Simulation summary

Compound  Symmetry  Method  Lowest ω_opt(Γ) (< 0 if imaginary) [cm^-1]
CoPd4Ni2Ag  P4mm  EAM (force field)  53.65
CaLaAlS4  P2_1/m  PET-MAD-S 1.6 (machine-learned potential)  -69.51
CuCdHgGaS4  I-4  PET-OMAD-S (machine-learned potential)  47.03
Ni2F5  C2/c  PET-OMat-S (machine-learned potential)  -303.7